First-principles data

## C3H8ClNO4 (No. 14), under 4 GPa pressure
SCAN+rVV10 results
remark: doubtful
hole mass (harmonic mean over directions): 3.222 m_e

## Zn2TiTe4 (No. 121)
DFT-PBEsol results
remark: doubtful: the gap is so narrow that the bands may be inverted
hole mass (harmonic mean over directions): 0.458 m_e

## BaTiS4 (No. 15)
DFT-PBEsol results
remark: doubtful
hole mass (harmonic mean over directions): 1.048 m_e

## LiBGeS4 (No. 5)
DFT (r2SCAN) results
remark: doubtful
hole mass (harmonic mean over directions): 0.835 m_e

## CaB2Se4 (I4/m), on the lattice of CaB2S4
DFT (r2SCAN) results
hole mass (harmonic mean over directions): 0.635 m_e

## CdSiO3 (No. 51)
rev-vdW-DF2 results
remark: doubtful
hole mass (harmonic mean over directions): 2.440 m_e

## Mg5SnSTeSe4 (No. 8)
DFT-PBEsol results
hole mass (harmonic mean over directions): 0.414 m_e

## CsO2Cl (No. 63), (100) biaxial strain, ε = +3%
DFT (r2SCAN) results
hole mass (harmonic mean over directions): 2.170 m_e

## K3Rb3H4Br2 (No. 5)
r2SCAN+D4+SOC results
remark: doubtful
hole mass (harmonic mean over directions): 3.227 m_e

## SeS (No. 1), under 1.5 GPa pressure
MGGAC results
remark: doubtful
hole mass (harmonic mean over directions): 0.590 m_e

## thortveitite-type In2Si2O7, (010) biaxial strain, ε = -1.5%
hybrid DFT (HSE06) results
remark: doubtful
hole mass (harmonic mean over directions): 2.236 m_e

## Mg2Cd3Se3Te2 (No. 160), (10-10) biaxial strain, ε = -1.5%
DFT (r2SCAN) results
hole mass (harmonic mean over directions): 0.349 m_e
energy relative to the unstrained cell: 3.084 meV/atom
mean in-plane stress, positive in tension: -1.010 GPa

## tetragonal CHN (No. 107), under 1 GPa pressure
MGGAC results
remark: doubtful
hole mass (harmonic mean over directions): 2.617 m_e

## Na4Li4HfZrO8 (No. 2)
DFT-PBEsol results
remark: doubtful
hole mass (harmonic mean over directions): 1.374 m_e

## CaLuCuS3 (No. 63)
DFT-PBEsol results
hole mass (harmonic mean over directions): 0.627 m_e

## Ba2Sr2Se3Te (No. 139), under 2 GPa pressure
DFT (r2SCAN) results
hole mass (harmonic mean over directions): 0.433 m_e